At the DFT-PBE level, Si2TaZr (space group Pmmm) shows a unit-cell parameter a of 3.741 Å, a b-axis lattice constant of 3.806 Å, a lattice parameter c of 4.762 Å, a crystallographic density Dx of 8.040 g/cm³ and an avg. NN distance rNN of 2.669 Å. According to MACE-MPA-0 (machine-learned potential), Ag11NiSbSn3 (space group Pm) (-3% (100) biaxial strain, out-of-plane dimension fixed) has an E_strained − E_unstrained of 18.46 meV/atom and a mean in-plane stress (negative in compression) of -5.767 GPa. At the SCAN level, K2O6WZr (space group P4/mmm) (under biaxial strain of -2.4% in the (100) plane) shows a DOS near EF (about ±0.2 eV) of 0.099 states/eV per atom. At the DFT-r2SCAN level, MnTe2Zn (space group R-3m) (under uniaxial strain of +2.4% in the [0001] direction) shows a DOS near EF (about ±0.2 eV) of 0.443 states/eV per atom, an avg. Fermi velocity vF of 5.376 10⁵ m/s, a DOS spin polarization near EF of 19.75 % and a highest spin moment of any atom of 4.068 μ_B.